Simulation summary

We ran r²SCAN on Hf substituting for Zr in zirconium mononitride (Fm-3m) and found that its Hf Bader charge is 2.13 e, its local magnetic moment on Hf is 0 μB, its trace of the relaxation volume tensor is -0.9 Å³ and its nearest Hf–N separation is 2.26 Å.
We ran TASK on r²SCAN geometries on Ga-site-doped GaSb (F-43m) with 2.7×10²⁰ Cd atoms per cm³ (1.56% of that sublattice) (ordered doping with neutral centers, lattice parameters constrained to undoped r2SCAN+rVV10 values, excluding spin-orbit coupling) (remark: the same calculation in HSE06 missed its lab check) and found that its computed change in Eg on adding as many holes to the undoped host in jellium is 0.000 eV, its blue shift of the absorption edge of the undoped host at the same hole concentration in jellium is 0.321 eV, its optical effective mass m*_opt of the dopant-free host with as many holes and a uniform neutralizing background is 0.293 mₑ and its unscreened plasmon energy of the undoped host at matched hole density in a homogeneous neutralizing background is 1.14 eV.
We ran PBEsol on r²SCAN geometries on iridium interstitial in amorphous ZrO2 (net charge +1, mean of the cells) (remark: not checked against measurements; a learned potential made the glass; a saddle is unconfirmed) and found that its migration energy barrier to a distance of 10 Å, referenced to the lowest site is 3.08 eV.
We ran r²SCAN ΔSCF on r²SCAN+rVV10 geometries on a C atom (in a molecule with no bond to the surface; bonded to 3 H and C) of intact adsorbed HNEtMe on amorphous SiO2 surface at a coverage of 4.1 OH per nm² (θ = 0.69 nm⁻²) (remark: not checked against measurements; one small patch, and a learned potential made the glass; the surface is metastable, as it has a lower form; at best metastable, as a reacted form is lower) and found that its core-level C 1s binding-energy shift (relative to C bonded to 3 H and C in gaseous HNEtMe) is -0.45 eV, its initial-state part of the C 1s shift (relative to C bonded to 3 H and C in gaseous HNEtMe) is 0.52 eV and its final-state (screening) part of the C 1s shift (relative to C bonded to 3 H and C in gaseous HNEtMe) is -0.97 eV.
When a Ga atom (bonded to 4 O; 3.56 Å from the defect) at an O vacancy holding two H (charge +2; as one H on metal and a hydroxyl; the missing O was bonded to 2 Ga and 1 Zn; nearest metals Ga at 1.9 Å, Ga at 1.9 Å, Ga at 3.5 Å, Zn at 3.8 Å and Ga at 3.8 Å) in a-Ga-Zn-O (cation ratio Ga:Zn = 1:1) is calculated with r²SCAN (remark: such values missed their lab check; a learned potential made the glass; includes a lasting rearrangement of the glass), the ⁷¹Ga quadrupolar coupling constant C_Q is -13.7 MHz and the electric field gradient asymmetry parameter is 0.82.
When InLu2Ni2 (Cmmm) (with b the longer of the a and b axes) is calculated with HSE06 (remark: not checked against measurements), the ballistic conductance per unit area across the (001) plane is 0.549 ×10¹⁵ S/m², the ballistic conductance per unit area across the (100) plane is 0.626 ×10¹⁵ S/m², the ballistic conductance per unit area across the (010) plane is 0.312 ×10¹⁵ S/m², the ballistic conductance per unit area across the (110) plane is 0.619 ×10¹⁵ S/m², the ballistic conductance per unit area across the (101) plane is 0.683 ×10¹⁵ S/m² and the ballistic conductance per unit area across the (011) plane is 0.558 ×10¹⁵ S/m².
We ran HSE06 on interstitial Si in GaAl3P4 (P-43m) (an ordered alloy) (remark: a lower state may be missing; a charge may not be stable; this method missed its lab check) and found that its (+2/+1) level relative to the valence band maximum is 1.24 eV, its (+2/+1) level's depth below the conduction band minimum is 1.07 eV, its (+1/0) level relative to the valence band maximum is 1.25 eV, its (+1/0) level's depth below the conduction band minimum is 1.06 eV, its (0/-1) level relative to the valence band maximum is 2.25 eV and its (0/-1) level's depth below the conduction band minimum is 0.06 eV.
When an ordered monolayer of the phosphonic acid C11H25O4P (R-PO(OH)2 → RPO3H* + H*, R = 11-hydroxyundecyl, H* on a surface anion) on bare wurtzite ZnO(10-10) (coverage 2.98 molecules nm⁻², 1 per surface cell) is calculated with rev-vdW-DF2 (remark: this kind of calculation missed its lab check), the film thickness from the topmost atom of the uncoated substrate to the topmost atom of the monolayer, ignoring hydrogen is 11.5 Å.
We ran r²SCAN on an O atom (bonded to 1 In and 2 Ga; 2.69 Å from the defect) at an O vacancy holding one H (charge +1; as H on metal; the missing O was bonded to 2 Ga and 1 Zn; nearest metals Ga at 1.7 Å, Zn at 2.2 Å, Ga at 2.2 Å, Zn at 2.8 Å and Ga at 3.2 Å) in amorphous In-Ga-Zn oxide (In:Ga:Zn = 2:3:1) (remark: not checked against measurements; a learned potential made the glass; includes a lasting rearrangement of the glass; without the cell's charged background, about 0.2 eV higher per unit of positive charge; with the core hole its sign may differ) and found that its initial-state O 1s core-level shift (CLS) from the mean O binding energy in the defect-free film is 0.30 eV and its ΔEB(O 1s, initial state) with respect to the same site in the defect-free cell is -0.09 eV.
When cleavage of the Si-O bond of Si(OH)2-O by H3PO4 with H3O⁺ in aqueous solution, ring Si(OH)2O(SiH2O) (cluster model of strained SiO2) (with 3 extra water molecules treated explicitly, 1 mol L⁻¹ preassembled etchant, via an associative pathway) is calculated with LC-ωPBE-D3(BJ)/SMD//B3LYP-D4 (remark: this method missed its lab check; the change with temperature is unreliable), the decadic logarithm of the Eyring–Polanyi rate per bond in s⁻¹ at 80 °C with the pre-formed etchant complex at 1 mol dm⁻³ is 6.0 and the decadic logarithm of the Eyring–Polanyi rate per bond in s⁻¹ at 160 °C with the pre-formed etchant complex at 1 mol dm⁻³ is 5.3.
When an O atom (of a hydroxyl; neighbours Zn at 2.10 Å (which has 4 O), Zn at 2.13 Å (4 O), In at 2.19 Å (5 O); H at 0.989 Å; 0.99 Å from the defect) at interstitial H (charge -1; as a hydroxyl; nearest metals Zn at 2.5 Å, Zn at 2.6 Å, Ga at 2.7 Å, In at 2.9 Å and Zn at 3.0 Å) in amorphous In-Ga-Zn oxide (In:Ga:Zn = 1:1:2) is calculated with r²SCAN (remark: not checked against measurements; a learned potential made the glass; metals trap two of the electrons, and in HSE06 such forms are almost never as stable as charge +1; includes a lasting rearrangement of the glass; without the cell's charged background, about 0.2 eV higher per unit of positive charge; with the core hole its sign may differ), the initial-state O 1s core-level shift (CLS) from the mean O binding energy in the defect-free film is 0.69 eV and the ΔEB(O 1s, initial state) with respect to the same site in the defect-free cell is 0.61 eV.
We ran TASK on r²SCAN geometries on R3m InGaZnO4 with F substituted for 1% of the O atoms (4.9×10²⁰ cm⁻³) (Ga, Zn in separate layers, ordered array of neutral dopants, site adjacent to 1 Ga and 3 Zn atoms, undoped-host r2SCAN cell, site point group 3m, SOC off) (remark: not checked against measurements; another form is close in energy, and other methods may prefer it) and found that its number of conduction electrons per impurity atom is 1.
We ran rev-vdW-DF2 on the reaction MoH2Cp2* + H* → MoHCp2* + H2* on Mo/N-terminated β-Mo2N(001) (remark: this method missed its lab check; an adsorbate's ring lies on the surface, and has nearly left its metal; only an estimate, as no saddle converged) and found that its ΔE‡ from the separately adsorbed reactants is 2.42 eV.
When the reaction SiCl4* → SiCl3* + Cl* on Si-terminated CoSi2(111) precovered with 2.7 Me-amd per nm² (1.49 nm² cell, Me-amd: N,N'-dimethylacetamidinate) is calculated with optB88-vdW//rev-vdW-DF2 (remark: the same calculation in rev-vdW-DF2 missed its lab check on clean surfaces' barriers; the layer has a lower arrangement that the search missed; the barrier may be too low, as DFT didn't follow the whole path), the Ea from the adsorbed reactant is 0.76 eV and the transition-state level on the energy profile, with the gas-phase reactant as zero is -0.33 eV.
When one He atom in SnO2 with an amorphous structure (at one cell's bottleneck, in a ring of 5 Sn and 5 O atoms, centred 1.83 Å from the nearest atom of the undisturbed glass, closest contact He to O 2.13 Å) is calculated with transition-state theory on r²SCAN+rVV10 (remark: not checked against measurements; a learned potential made the glass; uncertain by an order of magnitude or more; a real film may be far more permeable), the log₁₀[P/(mol m⁻¹ s⁻¹ Pa⁻¹)] (that cell, dilute gas, 25 °C) is -32.3, the log₁₀[P/(mol m⁻¹ s⁻¹ Pa⁻¹)] (that cell, dilute gas, 200 °C) is -25.3 and the log₁₀[P/(mol m⁻¹ s⁻¹ Pa⁻¹)] (that cell, dilute gas, 400 °C) is -21.8.
When Ge substituting for La in A-lanthanum(III) oxide (charge -3, atom: O with 1 Ge at 2.09 Å and 5 La at 2.60 to 2.90 Å, 2.1 Å from the defect) is calculated with HSE06 ΔSCF on r²SCAN geometries (remark: such values missed their lab check), the O 1s BE shift referenced to the same crystallographic site in the pristine host is 0.27 eV and the O 1s core-level shift with respect to the site-averaged pristine bulk value is 0.00 eV.
When interstitial boron at the basal 30° Shockley partial with an silicon core in silicon carbide (P63mc) (4H polytype, Burgers vector 1/3⟨1-100⟩, line along ⟨11-20⟩, glide plane (0001), core structure: glide set, with its core atoms paired along the line, one defect per 12.3 Å of line) is calculated with r²SCAN, the nearest-neighbor distance of B at the dislocation core, charge state +1 is 1.42 Å, the Löwdin Q(B), core site, charge state +1 is 0.21 e, the distance of the lowest-energy site from the dislocation core centre, charge state +1 is 2.9 Å and the excess Voronoi cell volume in the defect-free core at its preferred segregation site (charge state +1) is 5.1 %.
When a 3-atom Mn cluster supported on H-covered Ru(0001) (one full layer of H, all in fcc hollows) (adsorbed without reacting with the surface) is calculated with RPBE (remark: the same calculation in r2SCAN+rVV10 missed its lab check; rests on an intact structure that is metastable against reacting with the surface), the energy of the heaped or upright form relative to the flat-lying form is 1.06 eV.
We ran HSE06 on r²SCAN geometries on an O atom (neighbours In at 2.10 Å (which has 5 O), In at 2.15 Å (6 O), In at 2.23 Å (6 O); 1.64 Å from the defect) at an O vacancy holding one H (charge +1; as H on metal; the missing O was bonded to 4 In; nearest metals In at 2.3 Å, In at 2.4 Å, In at 2.5 Å, In at 2.5 Å and In at 3.0 Å) in amorphous In2O3 (remark: such values missed their lab check; a learned potential made the glass) and found that its oxygen-17 quadrupolar coupling C_Q is 3.98 MHz and its electric field gradient asymmetry parameter is 0.30.
We ran RPBE at r²SCAN's lattice on the vacancy–N complex (Va_P–N_P) in cubic gallium(III) phosphide (charge -1, C1 symmetry, local vibrational mode: the 3rd highest of 3) and found that its harmonic frequency calculated in the 64-atom host supercell with one k-point is 428 1/cm.
When an O atom (bonded to 4 Zn; 3.80 Å from the defect) at an O vacancy holding one H (charge -1; as H on metal; the missing O was bonded to 5 Zn; nearest metals Zn at 2.0 Å, Zn at 2.0 Å, Zn at 2.2 Å, Zn at 2.4 Å and Zn at 2.5 Å) in amorphous Ga-Zn oxide (Ga:Zn = 1:5) is calculated with LAK on r²SCAN geometries (remark: such values missed their lab check; a learned potential made the glass; it may ionize in a larger cell; metals trap two of the electrons, and in HSE06 such forms are almost never as stable as charge +1), the oxygen-17 quadrupolar coupling C_Q is -2.64 MHz.
We ran DD-PBE0 on HSE06 geometries on the N–F complex (N_O–F_O) in monoclinic zirconium oxide (P21/c) (charge +1, spin 1/2, on the O site with 3 Zr at a mean 2.09 Å and the O site with 3 Zr at a mean 2.09 Å, about C1 symmetry, nucleus: O with 3 Zr at 2.04 to 2.18 Å, 2.73 Å from the atom with the most spin) (remark: this charge is never the stable one) and found that its ¹⁷O A_iso is -14.0 MHz, its anisotropic ¹⁷O hyperfine coupling constant b (A∥ = a + 2b) is -6.52 MHz and its spin density integrated over the atom's Voronoi cell is 0.039 electrons.
When an O atom (bonded to 1 Ga and 3 Zn; 3.31 Å from the defect) at interstitial H (charge -1; as a hydroxyl; nearest metals Zn at 2.3 Å, Zn at 2.4 Å, Zn at 2.4 Å, Zn at 2.7 Å and Ga at 2.9 Å) in a-Ga-Zn-O (cation ratio Ga:Zn = 1:2) is calculated with LAK on r²SCAN geometries (remark: such values missed their lab check; a learned potential made the glass; it may ionize in a larger cell; metals trap two of the electrons, and in HSE06 such forms are almost never as stable as charge +1; includes a lasting rearrangement of the glass), the oxygen-17 quadrupolar coupling C_Q is -1.34 MHz.
When the etch step (*Ge)2GeF2 + HF(g) + HF(g) → (*Ge)GeF3 + *GeH + HF(g) (HF breaking the Ge-Ge back bond, with a second HF as the proton's relay; once the site has reacted with 1 HF) on Ge(100)-(2×1), with one H on each dimer atom (1.28 nm² cell) is calculated with HSE06-D3(BJ)//r²SCAN+rVV10 with a ωB97M-V cluster correction (remark: r2SCAN+rVV10 missed its lab check on barriers; a lower path may exist), the activation energy Ea with respect to the adsorbed reactant state is 2.39 eV, the TS energy relative to isolated reactants is 1.55 eV and the Ea,rev (from adsorbed products) is 1.88 eV.
When the vacancy–C complex (Va_N–C_N) in hexagonal boron nitride (at the measured lattice, charge +1, spin 1/2, about Cs symmetry, nucleus: B with 2 N at 1.40 to 1.41 Å, 2.85 Å from the atom with the most spin) is calculated with PBEsol on HSE06 geometries, the isotropic component of the boron-11 hyperfine interaction is -3.57 MHz, the b(¹¹B) (A∥ = a + 2b) is 0.50 MHz, the CQ(¹¹B) is -3.72 MHz and the spin density integrated over the atom's Voronoi cell is -0.001 electrons.
We ran DD-PBE0 on oxygen vacancy (V_O) in amorphous gallium tin zinc oxide with Ga:Sn:Zn = 1:2:4 (remark: a learned potential made the glass; not checked against measurements) and found that its σ(Em,min) over sites, single vacancy hop, q = +2 is 0.37 eV.
We ran r²SCAN+rVV10 on an α-In2Se3-type monolayer of Al2SeTe2 (Se-Al-Te-Al-Te from the bottom) (the polar form is the one with its fourfold metal below, uniform polarization reversal at fixed lattice, starting with the fourfold metal below and sixfold above, s is the path length over all atoms) (remark: not checked against measurements) and found that its relative energy at s = 2.9 Å is 151.4 meV per 5-atom cell, its relative energy at s = 3.31 Å is 159.4 meV per 5-atom cell, its relative energy at s = 3.61 Å is 152.6 meV per 5-atom cell, its relative energy at s = 3.9 Å is 135.8 meV per 5-atom cell, its relative energy at s = 4.24 Å is 111.1 meV per 5-atom cell and its relative energy at s = 4.54 Å is 92.9 meV per 5-atom cell.
When the band of the Al-Cl stretch of Cl bonded to Al (one mode per cell) at the reacting site after the step AlCl3 → AlCl2* + Cl* on clean (111) surface of iridium (1.0 nm² per periodic cell) is calculated with r²SCAN+rVV10 (remark: not checked against measurements; the product may have lower forms), the infrared band strength per cell for out-of-plane polarisation is 55 km/mol.
When an O atom (bonded to 2 In and 1 Ga; to 3 In and 1 Ga without the defect; 2.95 Å from the defect) at an O vacancy (charge +2; the missing O was bonded to 1 In and 2 Ga; nearest metals Ga at 2.6 Å, In at 2.7 Å, In at 2.9 Å, Ga at 2.9 Å and Ga at 3.5 Å) in a-In-Ga-O (cation ratio In:Ga = 2:1) is calculated with HSE06 on r²SCAN geometries (remark: such values missed their lab check; a learned potential made the glass; includes a lasting rearrangement of the glass), the oxygen-17 quadrupolar coupling C_Q is 5.32 MHz.
When Al replacing Hf in the TiN(001) / a-HfO2 / TiN(001) stack (site in the amorphous HfO2 film with 6 O bonds, 5.2 Å from the electrode's outermost plane at interface 1, 8.6×10¹³ cm⁻²) is calculated with LAK (remark: one site in one model; not checked against measurements), the formation energy at the Fermi level of the electrode, with fcc Al and hcp Hf as reservoirs is 0.26 eV.
We ran HSE06 on r²SCAN geometries on GaP (space group F-43m) doped with Sn to 1.5×10²¹ cm⁻³ (6.25% substitution of Ga) (periodically repeated neutral dopants, lattice constants fixed at the undoped r2SCAN values, no SOC) (remark: this method missed its lab check) and found that its computed Eg(doped) − Eg(undoped), taken between host-like band edges is -0.109 eV.
We ran HSE06 on C substituting for Bi in Aurivillius-phase SBT (Cmc21) (using elemental reference phases for the atomic chemical potentials) (remark: not checked against measurements) and found that its defect formation energy at mid-gap is 0.29 eV, its energetically most favorable charge state, Fermi level halfway between VBM and CBM is 1 e and its defect formation energy at the valence band maximum (q = +1) is -1.58 eV.